crystal, symmetry, functional, result
FeCo₃Ni₂, Cmmm, r2SCAN meta-GGA, heat of formation -0.04 eV/atom
Cd₆S₅Te, R3, PET-OMat-S (machine-learned potential), K_0 49 GPa